{"compound": "PtNiSi₂", "space_group": "Pmn2₁, #31", "method": "PBEsol", "remark": "doubtful", "DOS(EF) [states/eV per atom]": 0.250}
{"compound": "TiGe", "space_group": "P63/mmc", "system": "(0001) surface, 10.1 Å film", "method": "PBE", "DOS(EF) [states/eV per atom]": 0.237}
{"compound": "BaSi", "space_group": "Cmcm, #63", "system": "(0 0 1) surface, 22.5 Å thin film", "method": "LDA", "DOS(EF) [states/eV per atom]": 0.321}
{"compound": "PtNiGeSi", "space_group": "Pmc2₁, #26", "system": "(0 1 0) surface, 6.0 Å thin film", "method": "r²SCAN", "DOS(EF) [states/eV per atom]": 0.494}
{"compound": "ordered Mg₀.₇₅Cd₀.₂₅", "space_group": "P6₃/mmc, #194", "method": "PBEsol", "DOS(EF) [states/eV per atom]": 0.393}
{"compound": "HfC", "system": "(110) slab, about 10 Å thick, with sulfur in place of the outermost carbon", "method": "LDA", "remark": "doubtful", "DOS(EF) [states/eV per atom]": 0.426}
{"compound": "HfSeTe", "space_group": "P3m1, #156", "system": "two-dimensional crystal, 2-layer", "method": "rev-vdW-DF2", "DOS(EF) [states/eV per atom]": 0.247}
{"compound": "ZrTa", "space_group": "Cmmm", "system": "(010) surface, 11.9 Å film", "method": "PBEsol", "DOS(EF) [states/eV per atom]": 1.540}